Calculated properties

| crystal | system | method | H-H bond length within the adsorbate [Å] |
|---|---|---|---|
| H2 on RuAl(100) with Al termination and an H precoverage of 20.5 per nm² | supercell area of 1.07 nm² | rev-vdW-DF2 | 0.78 |
| H2 on Al3Ta(110) with Al termination and an I precoverage of 2.9 per nm² | supercell area of 1.4 nm² | rev-vdW-DF2 | 0.75 |
| H2* on Si-terminated PtSi(011) (b < a < c) at a preadsorbed H coverage of 5.1 nm⁻² | supercell area of 1.58 nm² | rev-vdW-DF2 | 0.75 |